First-principles data

[AMSET without the carriers' screening of phonons (r2SCAN's bands fitted to HSE06's, with spin-orbit coupling)] Cd2 S3 Zn1 (Imm2, #44): share of polar phonons in the pure crystal's scattering of electrons at 600 K = 95 %, ratio of the best axis's peak power factor with electrons at 600 K by AMSET to the worst axis's at that doping = 1.0, peak power factor with electrons at 600 K by AMSET along the best axis = 3.5 μW/(cm K²), conductivity with 10¹⁹ electrons per cm³ at 600 K by AMSET = 98 S/cm, mobility with 10¹⁹ electrons per cm³ at 600 K by AMSET = 61 cm²/(V s)
[AMSET without the carriers' screening of phonons (r2SCAN's bands fitted to HSE06's, with spin-orbit coupling)] Be1 P4 Si2 Zn1 (I-4, #82): share of polar phonons in the pure crystal's scattering of electrons at 600 K = 86 %, ratio of the best axis's peak power factor with electrons at 600 K by AMSET to the worst axis's at that doping = 1.2, peak power factor with electrons at 600 K by AMSET along the best axis = 61.0 μW/(cm K²), conductivity with 10¹⁹ electrons per cm³ at 600 K by AMSET = 161 S/cm, mobility with 10¹⁹ electrons per cm³ at 600 K by AMSET = 101 cm²/(V s)
[AMSET without the carriers' screening of phonons (r2SCAN's bands fitted to HSE06's, with spin-orbit coupling)] Al2Te2Se (Imm2): share of polar phonons in the pure crystal's scattering of electrons at 600 K = 88 %, ratio of the best axis's peak power factor with electrons at 600 K by AMSET to the worst axis's at that doping = 1.6, peak power factor with electrons at 600 K by AMSET along the best axis = 39.0 μW/(cm K²), conductivity with 10¹⁹ electrons per cm³ at 600 K by AMSET = 38 S/cm, mobility with 10¹⁹ electrons per cm³ at 600 K by AMSET = 24 cm²/(V s)
[AMSET without the carriers' screening of phonons (r2SCAN's bands fitted to HSE06's, with spin-orbit coupling)] Ba1 Cu2 Ge1 Se4 (P3_121, #152): share of polar phonons in the pure crystal's scattering of electrons at 600 K = 92 %, ratio of the best axis's peak power factor with electrons at 600 K by AMSET to the worst axis's at that doping = 1.3, peak power factor with electrons at 600 K by AMSET along the best axis = 10.4 μW/(cm K²), conductivity with 10¹⁹ electrons per cm³ at 600 K by AMSET = 60 S/cm, mobility with 10¹⁹ electrons per cm³ at 600 K by AMSET = 37 cm²/(V s)